Simulation summary

Q: What does LAK on r²SCAN geometries give for a Ga atom (bonded to 5 O; 3.78 Å from the defect) at interstitial H (charge -1; as H on metal; nearest metals Ga at 1.7 Å, Zn at 1.9 Å, Zn at 2.6 Å, Ga at 3.1 Å and Ga at 3.3 Å) in amorphous In-Ga-Zn oxide (In:Ga:Zn = 1:4:1) (remark: such values missed their lab check; a learned potential made the glass; usually not the lowest form at this charge)?
A: The C_Q (e²qQ/h) of ⁷¹Ga is 15.8 MHz.

Q: What does DFT (r2SCAN) give for a Ga atom (bonded to 4 O; 3.85 Å from the defect) at an O vacancy (charge 0; the missing O was bonded to 2 In and 2 Zn; nearest metals Zn at 1.4 Å, In at 1.8 Å, Zn at 2.3 Å, In at 3.1 Å and Zn at 3.2 Å) in amorphous In-Ga-Zn oxide (In:Ga:Zn = 1:3:2) (remark: such values missed their lab check; a learned potential made the glass)?
A: The C_Q (e²qQ/h) of ⁷¹Ga is 10.4 MHz and the asymmetry parameter of the nuclear quadrupole interaction is 0.87.

Task: estimate the LAK on r²SCAN geometries result for a Ga atom (bonded to 4 O; to 5 O without the defect; 1.85 Å from the defect) at an O vacancy (charge 0; the missing O was bonded to 2 Ga and 2 Zn; nearest metals Zn at 1.6 Å, Zn at 1.6 Å, Ga at 1.9 Å, Ga at 2.5 Å and Ga at 3.5 Å) in Ga-Zn-O in the amorphous phase (Ga:Zn at. ratio 2:1) (remark: such values missed their lab check; a learned potential made the glass).
Answer: C_Q (e²qQ/h) of ⁷¹Ga -27.5 MHz

Q: What does DFT (r2SCAN) give for a Ga atom (bonded to 5 O; 3.98 Å from the defect) at an O vacancy (charge 0; the missing O was bonded to 3 In and 1 Ga; nearest metals In at 2.0 Å, In at 2.1 Å, In at 2.1 Å, Ga at 2.3 Å and Ga at 4.0 Å) in In-Ga-O in the amorphous phase (In:Ga at. ratio 2:1) (remark: such values missed their lab check; a learned potential made the glass; it may ionize in a larger cell)?
A: The C_Q (e²qQ/h) of ⁷¹Ga is 15.6 MHz and the asymmetry parameter of the nuclear quadrupole interaction is 0.62.

Q: What does HSE06 on r²SCAN geometries give for a Ga atom (bonded to 4 O; 2.99 Å from the defect) at interstitial H (charge -1; as H on metal; nearest metals Zn at 1.6 Å, Zn at 1.9 Å, Ga at 2.5 Å, Zn at 2.6 Å and Ga at 3.0 Å) in amorphous phase of In-Ga-Zn-O with 1:1:2 cation stoichiometry (remark: such values missed their lab check; a learned potential made the glass; usually not the lowest form at this charge)?
A: The C_Q (e²qQ/h) of ⁷¹Ga is -11.7 MHz.

Q: What does DFT (r2SCAN) give for a Ga atom (bonded to 5 O; 2.72 Å from the defect) at interstitial H (charge -1; as a hydroxyl; nearest metals Ga at 2.3 Å, Ga at 2.6 Å, In at 2.6 Å, Ga at 2.7 Å and In at 2.7 Å) in In-Ga-O in the amorphous phase (In:Ga at. ratio 1:1) (remark: such values missed their lab check; a learned potential made the glass; metals trap two of the electrons, and in HSE06 such forms are almost never as stable as charge +1; includes a lasting rearrangement of the glass)?
A: The C_Q (e²qQ/h) of ⁷¹Ga is 9.4 MHz and the asymmetry parameter of the nuclear quadrupole interaction is 0.84.

Q: What does LAK on r²SCAN geometries give for a Ga atom (bonded to 4 O at 1.80 to 1.86 Å) (the higher in coupling of 2 such) in amorphous phase of In-Ga-Zn-O with 2:3:1 cation stoichiometry (pristine structure from quench run 7) (remark: such values missed their lab check; a learned potential made the glass)?
A: The C_Q (e²qQ/h) of ⁷¹Ga is 18.6 MHz.

Task: estimate the DFT (r2SCAN) result for a Ga atom (with a share of the trapped electrons; neighbours O at 1.84, 1.84 and 1.89 Å; nearest metal In at 2.74 Å; 1.67 Å from the defect) at an O vacancy with one H 3.6 Å away (charge -1; as H on metal; the missing O was bonded to 3 In; the metals nearest to the vacant site are Ga at 1.7 Å, In at 1.7 Å, In at 2.3 Å, In at 3.1 Å and In at 3.1 Å) in amorphous In-Ga-Zn oxide (In:Ga:Zn = 3:1:1) (remark: such values missed their lab check; a learned potential made the glass; it may ionize in a larger cell; metals trap two of the electrons, and in HSE06 such forms are almost never as stable as charge +1).
Answer: C_Q (e²qQ/h) of ⁷¹Ga 10.2 MHz and asymmetry parameter of the nuclear quadrupole interaction 0.58